With HSE06 on r2SCAN+rVV10 geometries, we obtain for samarium-doped Hf$_{0.5}$Zr$_{0.5}$O$_{2}$ in the polar Pca2_1 phase, Sm on 6.25% of cation sites with compensating V_O on 1.56% of O sites (stress-free, one quasi-random Hf15Zr15Sm2O63 cell, lowest unconstrained path found for polarization reversal in 32 formula units) (remark: 4f levels left out) a calculated band gap (at the transition state) of 5.28 eV.
Calculations on cubic zinc-blende GaN with 4.17% of the cations substituted by Mg and 4.17% by Si (stress-free, one quasi-random Ga44Mg2Si2N48 cell) with LDA (remark: the same calculation in HSE06 missed its lab check) yield a calculated band gap (counting any defect levels) of 1.72 eV.